First-principles data

crystal	symmetry	case	functional	remark	result
HfSe	I41md	Bi substituting for Hf, 1 in 18	LDA	doubtful: it includes the strain energy of another functional's geometry	energy of substitution 4.2 eV
HfTiMnRh	P4mm	(110) surface, 4.4 Å film	r²SCAN+rVV10	doubtful	mean density of states in a window of roughly ±0.2 eV centred on EF 0.959 states/eV per atom; spin polarization near the Fermi level -40.18 %; highest spin magnetic moment among all atomic sites 3.230 μB
(100)-oriented ordered InP₀.₂As₀.₈ surface	I4/mmm	7.9 Å thick film	HSE06	doubtful: it includes the strain energy of another functional's geometry	surface energy σ 0.5 J m-2
GaAl₄P₂As₃	Imm2	-	PET-OMat-S (machine-learned potential)	without LO-TO splitting	maximum zone-center phonon frequency (no LO-TO splitting) 435 cm⁻¹
HgGeF6	R-3	neutral Ge-on-Hg antisite, 32-atom cell, from the pure elements	LDA	doubtful: it includes the strain energy of another functional's geometry	energy of formation -1.9 eV
W3MoSe3Te5	Cm	-	HSE06	-	calculated maximum bandgap in the neighbourhood of the Fermi energy 1.198 eV; calculated E_LUMO − E_HOMO 1.198 eV
TlAsTe₂	R3m	neutral vacant Tl site (Va_{Tl}), supercell size: 28 atoms	r2SCAN	-	average nearest-neighbor outward relaxation at the defect site -0.022 angstrom; displacement d_max of the most displaced host atom 0.244 angstrom
(100)-oriented CdSn₄Te₅ surface	I4	9.8 Å thick film	PBEsol	-	electron affinity (EA) 4.1 eV